Computed values

* tetragonal Cu2AlBS4 (100) [I-4, no. 82], 10.1 Å slab: r2SCAN ionization energy 5.78 eV
* NaReO4 [I41/a], (001) surface, 8.7 Å film: AM05 ionization energy 7.89 eV
* orthorhombic KNOF2 (100) [Pnma, no. 62], 13.8 Å slab: N12 ionization energy 6.92 eV
* monoclinic CuSe2Cl [P2_1/c, no. 14], nanosheet, 2 layers thick: HISS+SOC ionization energy 6.81 eV
* Bi2O2BrI, neutral antisite Bi on the I sublattice in a sheet, 24 atoms per supercell: r2SCAN (remark: doubtful) ionization energy 5.71 eV
* monoclinic WMoS2Te2 [Pm, no. 6], nanosheet, 3 layers thick: rVV10 (remark: doubtful) ionization energy 5.00 eV
* LiO2Cl [P42/ncm], sheet, 2 layers: PBEsol+D3(BJ) ionization energy 4.12 eV
* Mg2Pb3S3Se2 [R3m], (11-20) surface, 8.1 Å film: TASK (remark: doubtful: the cells may differ in a second way, such as a distortion that only some of them made, so their differences needn't come from the stated change) ionization energy 5.25 eV
* Ga2Te5, sheet: HISS ionization energy 5.48 eV
* monoclinic BaSI (010) [C2/m, no. 12], 6.4 Å slab: r2SCAN ionization energy 4.75 eV
* anti-PbCl2-type dirubidium telluride (001), 10.9 Å slab: r2SCAN ionization energy 3.24 eV; vs measured: Rb2Te (phase not stated): ionisation energy 3.7 eV (photoemission threshold)
* tetragonal hafnium germanate (100) [P-42_1m, no. 113], 4.6 Å slab: WC ionization energy 7.73 eV